DFT results

HfNbSiN (R3m) by DFT-HSE06 => calculated E_g 0.00 eV
orthorhombic AgAlO2 (Pna21, orthorhombic), -3.6% biaxial strain in the (001) plane, other dimensions held by DFT (LDA) => calculated E_g 0.90 eV [measured: unstrained AgAlO2 (orthorhombic β, Pna21): band gap 2.95 eV]
SrRh2Sn2 (I4/mmm) by DFT (LDA) => calculated E_g 0.00 eV
hexagonal SrAgBi (P63mc, hexagonal) by DFT-PBEsol => calculated E_g 0.00 eV
trigonal Sn3SSe3Te2 (P3m1, trigonal), on the lattice of Pt3SSe3Te2 by HSE06+D3(BJ) (remark: doubtful: it relaxed to a cell whose proportions differ from the given one's by over 8%) => calculated E_g 0.00 eV
Mg3Ni4Pd2Sb3 (Imm2) by DFT-PBEsol => calculated E_g 0.00 eV
HfIn3N4 (Pm-3m), +0.8% biaxial strain in the (110) plane by DFT-r2SCAN => calculated E_g 0.00 eV
Hf2Au3Li (P4mm) by r2SCAN+D3(BJ) => calculated E_g 0.00 eV
tetragonal Zr2N (I41/amd, tetragonal), +4.5% biaxial strain in the (001) plane, other dimensions held by mBEEF => calculated E_g 0.00 eV
monoclinic Li2PbGeS3Se (Cm, monoclinic), -2% biaxial strain in the (010) plane by HISS => calculated E_g 3.05 eV
monoclinic Sn2TiS5Se (Cm, monoclinic) by DFT-HSE06 => calculated E_g 0.96 eV
Sr2Sn4Sb3As (Cm) by AM05 (remark: doubtful: the gap is so narrow that the bands may be crossed or inverted) => calculated E_g 0.08 eV
tetragonal La4Pd3O8 (I4/mmm, tetragonal) by TM => calculated E_g 0.00 eV
rhombohedral Cu2TeBr6 (R-3, rhombohedral), +2.4% uniaxial strain along [1-100], other dimensions held by M05 => calculated E_g 3.49 eV
cubic Ca2PdCu (Fm-3m, cubic) by DFT-HSE06 => calculated E_g 0.00 eV
hexagonal ScSeH (P-6m2, hexagonal), on the lattice of ScSH by DFT-HSE06 => calculated E_g 1.31 eV